DFT results

formula & system & functional & remark & result \\
\hline
α-cristobalite SiO2(101) with 4.9 single silanols per nm² & band of the rock of CH3 bonded to N (mixed with the antisymmetric N-C stretch of CH3 bonded to N; torsion of OH bonded to Si; the 2nd highest in wavenumber of 3 such; 9 modes per cell) at the reacting site after the step Hf-O-H* + Hf(NMe2)4 → Hf-O-Hf(NMe2)3* + HNMe2 (earlier: HfCl4 binds at O-H and loses Cl as HCl, then H2O replaces the grafted group's Cl with OH, releasing HCl (three times)), 1.6 nm² cell & rev-vdW-DF2 & not checked against measurements; the product may have lower forms & IR intensity per cell from the dynamic dipole normal to the surface 25 km/mol \\
β-Si$_3$N$_4$(0001) with 6.0 NH$_2$/nm² and 6.0 NH/nm² & band of the symmetric N-H stretch of weakly hydrogen-bonded NH2 bonded to Si (one mode per cell) at the reacting site after the step N-H* + SiH3(NiPr2) → N-SiH3* + HNiPr2, in-plane cell area of 1.5 nm² & PBEsol & not checked against measurements; the product may have lower forms & IR intensity per cell from the dynamic dipole normal to the surface 0.3 km/mol \\
bare Ru(0001) surface & band of the umbrella of CH3 bonded to Si (one mode per cell) at the reacting site before the step SiMe3* → SiMe2* + Me* (earlier: SiMe3(NMe2) dissociates at its bond to NMe2), in-plane cell area of 1.0 nm² & r²SCAN+rVV10 & not checked against measurements & IR intensity per cell from the dynamic dipole normal to the surface 1.9 km/mol \\
(2×1)-reconstructed Si(100) surface with each dimer capped by one OH and one H and all OH on the same side of the row & band of the Si-O stretch of OH bonded to Si (mixed with the motion of the slab's own bonds; 4 modes per cell), in-plane cell area of 1.2 nm² & PBEsol & not checked against measurements; rough, from few k-points & in-plane IR intensity per cell (x + y) 310 km/mol \\